{"compound": "PbGeAs2O8", "space_group": "C2/m", "system": "on the lattice of BaGeAs2O8", "method": "LC-ωPBE", "computed direct band gap [eV]": 10.59}
{"compound": "ordered Sb2Se0.5S0.5", "space_group": "P-3m1", "system": "fixed Bi4SeS cell", "method": "HSE06", "N(E) within ~0.4 eV of EF [states/eV per atom]": 0.466}
{"compound": "Li-Ir-Au-In compound Li4IrAuIn2", "space_group": "P-6m2", "method": "PET-MAD-S 1.6 (machine-learned potential)", "GH [GPa]": 13.56, "isotropic Young's modulus in the Voigt–Reuss–Hill (VRH) scheme [GPa]": 37.67, "second-order elastic constant C11 [GPa]": 115.7, "second-order elastic constant C12 [GPa]": 96.79, "second-order elastic constant C13 [GPa]": 16.54, "second-order elastic constant C33 [GPa]": 71.43}
{"compound": "cadmium hafnium titanium oxide Cd2HfTiO6", "space_group": "R3", "system": "+3% [0001] uniaxial strain", "method": "PBEsol", "volume per atom [Å3/atom]": 13}
{"compound": "Mg-Co-Ga compound MgCoGa", "space_group": "P4/nmm", "method": "r²SCAN", "N(E) within ~0.2 eV of EF [states/eV per atom]": 0.309, "GH [GPa]": 39.04, "isotropic Young's modulus in the Voigt–Reuss–Hill (VRH) scheme [GPa]": 101.1, "second-order elastic constant C11 [GPa]": 155.2, "second-order elastic constant C12 [GPa]": 41.38, "second-order elastic constant C13 [GPa]": 51.67}
{"compound": "ordered Hf0.5Zr0.5Fe2", "space_group": "P-3m1", "method": "PBEsol", "volume per atom [Å3/atom]": 14}
{"compound": "Fe-Pt-Pd compound FePt2Pd6", "space_group": "C2/m", "method": "HSE06", "net spin moment [μ_B/atom]": 0.7}
{"compound": "Cu-Ag-Ni compound Cu5AgNi2", "space_group": "I4/mmm", "method": "EAM (force field)", "second-order elastic constant C44 [GPa]": 47.83, "isotropic Poisson ratio (VRH)": 0.364, "longitudinal wave speed cL in a polycrystal [km/s]": 4.235, "transverse sound velocity vt of the polycrystalline aggregate [km/s]": 1.955, "θD from the mean sound velocity [K]": 282.7}
{"compound": "Ni-Ag-Sn compound Ni2AgSn", "space_group": "Ama2", "system": "under 4 GPa", "method": "r²SCAN", "cell length a [Å]": 4.376, "b [Å]": 9.632, "c-axis lattice parameter [Å]": 5.373, "mass density [g/cm³]": 10.09, "avg. NN distance rNN [Å]": 2.581}
{"compound": "Ti-Pd-Ni compound TiPdNi4", "space_group": "F-43m", "method": "HSE06", "computed band gap [eV]": 0.0}
{"compound": "Sr6IrO", "space_group": "P-31m", "system": "+0.8% uniaxial strain along [0001]", "method": "r²SCAN", "volume per atom [Å3/atom]": 40}
{"compound": "AuGeSb", "space_group": "F-43m", "system": "+3% [110] uniaxial strain", "method": "r2SCAN-L", "optical reflectivity at a wavelength of 589 nm [%]": 69.00, "refractive index at a wavelength of 589 nm": 2.711, "k at 589 nm": 4.605, "refractive index at a wavelength of 193 nm": 0.736, "k at 193 nm": 2.205}
{"compound": "barium zinc sulfide Ba3ZnS4", "space_group": "R-3c", "method": "AM05", "effective mass of electrons [m_e]": 0.78}
{"compound": "Cs2SnF4I2", "space_group": "I4/mmm", "method": "HSE06", "computed direct band gap [eV]": 4.138}
{"compound": "Cu-Pd-In-Sn compound Cu2Pd2In3Sn", "space_group": "Pmm2", "method": "r²SCAN", "ΔEf [eV per atom]": -0.2}
{"compound": "niobium oxide NbO", "space_group": "P-6m2", "method": "RPA@r2SCAN", "ΔEf [eV per atom]": -1.6, "lab value": "NbO (Pm-3m): formation enthalpy -406 kJ/mol (298 K)"}